First-principles data

- NiPbCs2Cl6 (Fm-3m, no. 225): r²SCAN+U+rVV10 largest spin magnetic moment in an atom-centered sphere 1.67 μB
- Ba2IrAu (P21/m): DFT (r2SCAN) D(EF) 0.72 per eV per atom
- ThFeBr6 (C2/c, no. 15): r²SCAN+U+rVV10 average electron effective mass 23.00 m_0
- Zn3Au4Zr2 (C2/m, no. 12): DFT (r2SCAN) plasma energy 3.87 eV, Fermi-surface rms average of vF 4.97 ×10⁵ m/s, figure of merit ρ0λ 17.8 ×10⁻¹⁶ Ω m², plasma frequency along the direction where it is lowest 3.21 eV, ωp,max 4.40 eV, ρλ product along the best axis 14.3 ×10⁻¹⁶ Ω m²
- SnPuNa2S4 (P2/m, no. 10): DFT (r2SCAN) Pu-6d N(EF) per eV per Pu atom 0.19, Pu-5f N(EF) per eV per Pu atom 0.42, Sn-5s N(EF) per eV per Sn atom 0.64, Sn-5p N(EF) per eV per Sn atom 0.021, S-3p N(EF) per eV per S atom 0.25
- Ga2FeF9 (P-3m1, no. 164): r²SCAN+U shifted to the HSE06 gap photon energy hν at the 1 per micron onset of direct absorption 5.70 eV, calculated absorption onset relative to the band gap 0.34 eV, photon energy hν at the 10 per micron onset of direct absorption 6.00 eV, absorption coefficient at 589 nm from direct transitions 0.00 per μm, theoretical maximum power conversion efficiency of a 0.5 μm thick solar cell from direct absorption 0.0 %
- MoCrO4F (P4/nmm, no. 129): r²SCAN+U crystallographic density Dx 4.18 g/cm3
- Rb2Zn3SiP4 (C222): DFT (r2SCAN) volume 22.5 Å^3/atom
- InBiNa2Cl6 (R3, no. 146): r²SCAN shifted to the HSE06 gap + spin-orbit coupling calculated absorption onset relative to the band gap 0.03 eV, photon energy hν at the 10 per micron onset of direct absorption 2.80 eV, absorption coefficient at 589 nm from direct transitions 0.00 per μm, theoretical maximum power conversion efficiency of a 0.5 μm thick solar cell from direct absorption 6.5 %
- Ir3Co (Cmmm, no. 65): DFT (r2SCAN) largest spin magnetic moment in an atom-centered sphere 2.06 μB
- BaPdIrO6 (P312): r²SCAN shifted to the HSE06 gap ordinary refractive index at 589 nm 3.20, refractive index at 589 nm for light polarized along c 2.84
- GaZnMg5 (P4/mmm, no. 123): DFT (r2SCAN) Zn-3d N(EF) per eV per Zn atom 0.003, Ga-4s N(EF) per eV per Ga atom 0.065, Ga-4p N(EF) per eV per Ga atom 0.55
- Cs2RbMgI5 (Immm): r²SCAN+rVV10 electron mass parallel to the a-axis 0.34 m_0, electron effective mass along b 0.40 m_0, me* along c 0.56 m_0
- Mg4ZrAu5 (P4/mmm): DFT (r2SCAN) unscreened free-electron (Drude) plasma energy 6.58 eV, minimum unscreened plasma energy over polarizations 5.42 eV, quasi-static Q_LSPR (−ε1/ε2) at 633 nm 1.2, solar absorptance αs (opaque) 22 %, VLT (10 nm film) 26 %, hyperbolic spectral bandwidth Δ(ħω) 0.00 eV
- Zr3Ru (Cmcm): DFT (r2SCAN) worst-axis ρ0λ 21.3 ×10⁻¹⁶ Ω m²
- Rh3MgCa2 (P63/mmc, no. 194): DFT (r2SCAN) per-atom electron population of the occupied Rh(4d) states 8.7, normalized first moment of the occupied Rh 4d projected density of states about EF -1.92 eV